InGaZnO4 in the amorphous state, Ga atom (bonded to 4 O; 2.92 Å from the defect) at an O vacancy holding one H (charge +1; as H on metal; the missing O was bonded to 1 In, 1 Ga and 1 Zn; nearest metals Zn at 1.9 Å, Ga at 2.0 Å, In at 2.2 Å, Ga at 2.6 Å and Ga at 2.9 Å)
functional: LAK on r²SCAN geometries
remark: such values missed their lab check; a learned potential made the glass
⁷¹Ga quadrupolar coupling constant C_Q: -10.6 MHz

amorphous Ga-Zn oxide (Ga:Zn = 5:1), Ga atom (bonded to 4 O; to 5 O without the defect; 2.03 Å from the defect) at an O vacancy holding one H (charge +1; as H on metal; the missing O was bonded to 3 Ga; nearest metals Ga at 1.8 Å, Ga at 2.0 Å, Ga at 2.0 Å, Zn at 3.2 Å and Ga at 3.4 Å)
functional: LAK on r²SCAN geometries
remark: such values missed their lab check; a learned potential made the glass; includes a lasting rearrangement of the glass
⁷¹Ga quadrupolar coupling constant C_Q: 19.1 MHz

amorphous InGaZnO_x (In/Ga/Zn molar ratio 3/1/2), Ga atom (bonded to 4 O; 3.38 Å from the defect) at an O vacancy holding one H (charge -1; as H on metal; the missing O was bonded to 2 In, 1 Ga and 1 Zn; nearest metals Zn at 1.9 Å, Ga at 2.0 Å, In at 2.1 Å, In at 2.4 Å and Ga at 3.4 Å)
functional: HSE06 on r²SCAN geometries
remark: such values missed their lab check; a learned potential made the glass; it may ionize in a larger cell; metals trap two of the electrons, and in HSE06 such forms are almost never as stable as charge +1
⁷¹Ga quadrupolar coupling constant C_Q: 19.4 MHz

amorphous InGaO_x (In/Ga = 1/1), Ga atom (bonded to 4 O at 1.83 to 1.87 Å), defect-free, melt-quenched sample 4
functional: r2SCAN meta-GGA
remark: such values missed their lab check; a learned potential made the glass
⁷¹Ga quadrupolar coupling constant C_Q: 9.0 MHz
asymmetry parameter η of the electric field gradient tensor: 0.82

amorphous In-Ga-Zn oxide (In:Ga:Zn = 2:2:1), Ga atom (neighbours O at 1.89, 1.95, 2.04 and 2.04 Å; H at 1.58 Å; nearest metal Ga at 2.89 Å; 1.58 Å from the defect) at interstitial H (charge -1; as H on metal; nearest metals Ga at 1.6 Å, In at 2.7 Å, Zn at 2.8 Å, In at 3.1 Å and Ga at 3.5 Å)
functional: r2SCAN meta-GGA
remark: such values missed their lab check; a learned potential made the glass; usually not the lowest form at this charge; includes a lasting rearrangement of the glass
⁷¹Ga quadrupolar coupling constant C_Q: -29.2 MHz
asymmetry parameter η of the electric field gradient tensor: 0.15

Ga2O3 in the amorphous state, Ga atom (bonded to 4 O; 3.78 Å from the defect) at an O vacancy (charge 0; the missing O was bonded to 3 Ga; nearest metals Ga at 1.6 Å, Ga at 1.6 Å, Ga at 3.0 Å, Ga at 3.1 Å and Ga at 3.8 Å)
functional: LAK on r²SCAN geometries
remark: such values missed their lab check; a learned potential made the glass
⁷¹Ga quadrupolar coupling constant C_Q: -14.2 MHz

amorphous InGaZnO_x (In/Ga/Zn molar ratio 3/2/1), Ga atom (bonded to 4 O at 1.81 to 1.88 Å) (the lower in coupling of 2 such), defect-free, melt-quenched sample 2
functional: HSE06 on r²SCAN geometries
remark: such values missed their lab check; a learned potential made the glass
⁷¹Ga quadrupolar coupling constant C_Q: 12.3 MHz

amorphous In-Ga-Zn oxide (In:Ga:Zn = 5:1:6), Ga atom (bonded to 4 O; 3.94 Å from the defect) at an O vacancy (charge +2; the missing O was bonded to 2 In and 1 Ga; nearest metals In at 2.2 Å, Ga at 2.5 Å, Zn at 3.2 Å, Zn at 3.3 Å and In at 3.3 Å)
functional: r2SCAN meta-GGA
remark: such values missed their lab check; a learned potential made the glass; includes a lasting rearrangement of the glass
⁷¹Ga quadrupolar coupling constant C_Q: 11.9 MHz
asymmetry parameter η of the electric field gradient tensor: 0.80

amorphous In-Ga-Zn oxide (In:Ga:Zn = 2:1:1), Ga atom (with a share of the trapped electrons; neighbours O at 1.88, 1.89 and 1.99 Å; nearest metal In at 2.80 Å; 1.66 Å from the defect) at an O vacancy (charge 0; the missing O was bonded to 2 In, 1 Ga and 1 Zn; nearest metals Ga at 1.7 Å, In at 2.0 Å, In at 2.2 Å, Zn at 2.2 Å and Zn at 3.1 Å)
functional: HSE06 on r²SCAN geometries
remark: such values missed their lab check; a learned potential made the glass; it may ionize in a larger cell
⁷¹Ga quadrupolar coupling constant C_Q: 15.3 MHz
asymmetry parameter η of the electric field gradient tensor: 0.30

amorphous InGaZnO_x (In/Ga/Zn molar ratio 2/3/1), Ga atom (bonded to 5 O at 1.88 to 2.08 Å), defect-free, melt-quenched sample 1
functional: r²SCAN with semicore states
remark: such values missed their lab check; a learned potential made the glass
⁷¹Ga quadrupolar coupling constant C_Q: 18.2 MHz

amorphous InGaO_x (In/Ga = 1/2), Ga atom (bonded to 4 O at 1.82 to 1.92 Å) (the higher in coupling of 2 such), defect-free, melt-quenched sample 2
functional: LAK on r²SCAN geometries
remark: such values missed their lab check; a learned potential made the glass
⁷¹Ga quadrupolar coupling constant C_Q: 20.6 MHz

amorphous InGaO_x (In/Ga = 1/5), Ga atom (bonded to 6 O at 1.89 to 2.16 Å), defect-free, melt-quenched sample 1
functional: HSE06 on r²SCAN geometries
remark: such values missed their lab check; a learned potential made the glass
⁷¹Ga quadrupolar coupling constant C_Q: -5.3 MHz

amorphous In-Ga-Zn oxide (In:Ga:Zn = 4:2:3), Ga atom (bonded to 5 O at 1.89 to 2.10 Å), defect-free, quenched sample 5
functional: r²SCAN with semicore states
remark: such values missed their lab check; a learned potential made the glass; the sign means little, as η is near 1
⁷¹Ga quadrupolar coupling constant C_Q: 9.8 MHz

amorphous InGaZnO_x (In/Ga/Zn molar ratio 1/3/2), Ga atom (bonded to 4 O at 1.82 to 1.86 Å) (the higher in coupling of 2 such), defect-free, melt-quenched sample 2
functional: r²SCAN with semicore states
remark: such values missed their lab check; a learned potential made the glass; the sign means little, as η is near 1
⁷¹Ga quadrupolar coupling constant C_Q: 14.6 MHz

amorphous Ga-Zn oxide (Ga:Zn = 2:1), Ga atom (bonded to 4 O at 1.80 to 1.93 Å), defect-free, quenched sample 1
functional: r²SCAN with semicore states
remark: such values missed their lab check; a learned potential made the glass
⁷¹Ga quadrupolar coupling constant C_Q: 18.6 MHz

amorphous GaZnO_x (Ga/Zn = 1/5), Ga atom (bonded to 4 O; 3.85 Å from the defect) at an O vacancy (charge 0; the missing O was bonded to 4 Zn; nearest metals Zn at 1.6 Å, Zn at 1.7 Å, Zn at 1.7 Å, Zn at 1.9 Å and Zn at 3.7 Å)
functional: LAK on r²SCAN geometries
remark: such values missed their lab check; a learned potential made the glass
⁷¹Ga quadrupolar coupling constant C_Q: 29.9 MHz